* Cu2ZrSe2Te [Imm2]: r2SCAN meta-GGA ΔE_f -0.6 eV/atom
* PdAgSn4 [P4/mmm]: GGA-PBEsol ΔE_f -0.2 eV/atom
* SnGeTe4 [P-42c]: DFT-LDA (remark: doubtful: it includes the strain energy of another functional's geometry) ΔE_f 0.0 eV/atom
* RhAl3 [No. 194]: GGA-PBEsol ΔE_f -0.6 eV/atom
* Lu3RuGa2Zn3 [No. 189]: GGA-PBEsol ΔE_f -0.4 eV/atom
* KMg4Bi3 [P4/mmm]: r²SCAN+D3(BJ) ΔE_f -0.4 eV/atom
* FeCo3Ni2 [Cmmm]: r2SCAN meta-GGA ΔE_f 0.0 eV/atom
* ordered Hf0.5Ti0.5S0.25Se1.75 [No. 156]: r²SCAN+rVV10 (remark: doubtful: it includes the strain energy of another functional's geometry) ΔE_f -1.5 eV/atom
* CuIn4AlTe8 [No. 111]: PBEsol+D3 (remark: doubtful: it includes the strain energy of another functional's geometry) ΔE_f -0.2 eV/atom
* CuInSn [No. 166]: TM (remark: doubtful: it includes the strain energy of another functional's geometry) ΔE_f 0.0 eV/atom
* Ru7Al3 [No. 12]: PET-OMAD-S (machine-learned potential) ΔE_f -0.2 eV/atom
* YFe [P63/mmc]: GGA-PBEsol ΔE_f 0.0 eV/atom
* UGeO4 [No. 141]: HSE06 hybrid DFT (remark: doubtful: it includes the strain energy of another functional's geometry) ΔE_f -2.8 eV/atom
* ordered Ba3As1.5P0.5 [No. 8]: HSE06 hybrid DFT (remark: doubtful: it includes the strain energy of another functional's geometry) ΔE_f -1.2 eV/atom
* aluminium tantalate [No. 63]: WC (remark: doubtful: it includes the strain energy of another functional's geometry) ΔE_f -2.8 eV/atom
* SrNi2Ga2 [I4/mmm]: r2SCAN meta-GGA ΔE_f -0.4 eV/atom